{"compound": "wurtzite AlN alloyed with Be and Ti at 12.5% and 12.5% of the cation sites, respectively", "system": "zero stress, one Al36Be6Ti6N48 special quasirandom structure (SQS), single-domain", "method": "r2SCAN meta-GGA", "remark": "not checked against measurements", "elastic stiffness coefficient c11 (Voigt notation) [GPa]": 367, "elastic stiffness coefficient c12 (Voigt notation) [GPa]": 141, "elastic stiffness coefficient c13 (Voigt notation) [GPa]": 121, "elastic stiffness coefficient c33 (Voigt notation) [GPa]": 288, "elastic stiffness coefficient c44 (Voigt notation) [GPa]": 115}
{"compound": "polar o-HfO2 with 6.25% of the cations replaced by Nd and 1.56% of the O sites left vacant as compensation", "system": "biaxially strained (-2%) (111) film, one Hf30Nd2O63 special quasi-random supercell, monodomain state, direction 1 the long axis and direction 3 the polar axis, with P measured from fluorite", "method": "r2SCAN+rVV10", "remark": "not checked against measurements", "elastic stiffness coefficient c11 (Voigt notation) [GPa]": 415, "elastic stiffness coefficient c22 (Voigt notation) [GPa]": 403, "elastic stiffness coefficient c33 (Voigt notation) [GPa]": 399, "elastic stiffness coefficient c23 (Voigt notation) [GPa]": 139, "elastic stiffness coefficient c13 (Voigt notation) [GPa]": 138, "elastic stiffness coefficient c12 (Voigt notation) [GPa]": 172}
{"compound": "Al0.67Sc0.33N (wurtzite, compensated vacancies, cation sites 2.08% vacant, N sites 2.08% vacant)", "system": "zero stress, one Al31Sc16N47 special quasirandom structure (SQS), single-domain", "method": "r2SCAN meta-GGA", "elastic stiffness coefficient c11 (Voigt notation) [GPa]": 288, "elastic stiffness coefficient c12 (Voigt notation) [GPa]": 141, "elastic stiffness coefficient c13 (Voigt notation) [GPa]": 122, "elastic stiffness coefficient c33 (Voigt notation) [GPa]": 186, "elastic stiffness coefficient c44 (Voigt notation) [GPa]": 95}
{"compound": "cation-deficient wurtzite Al0.75Sc0.25N with 4.17% of cation sites vacant to compensate Si on 12.5% of cation sites", "system": "zero stress, one Al28Sc12Si6N48 special quasirandom structure (SQS), single-domain", "method": "r2SCAN+rVV10", "remark": "not checked against measurements", "elastic stiffness coefficient c11 (Voigt notation) [GPa]": 311, "elastic stiffness coefficient c12 (Voigt notation) [GPa]": 143, "elastic stiffness coefficient c13 (Voigt notation) [GPa]": 115, "elastic stiffness coefficient c33 (Voigt notation) [GPa]": 250, "elastic stiffness coefficient c44 (Voigt notation) [GPa]": 104}